Simulation summary

formula & case & method & remark & harmonic vibrational frequency [1/cm] \\
\hline
α-quartz SiO$_2$(10$\bar{1}$0) with a vicinal silanol density of 7.6 nm⁻² & gain peak (mostly the symmetric C-H stretch of CH3 bonded to Si) in the infrared difference spectrum (after less before, reacting groups only, field normal to the surface, 20 cm-1 line width) of the step O-H* + SiMe3(NMe2) → O-SiMe3* + HNMe2, cell area 1.3 nm² & r2SCAN+rVV10 & such values missed their lab check in r2SCAN+rVV10; the product may have lower forms & 3023 \\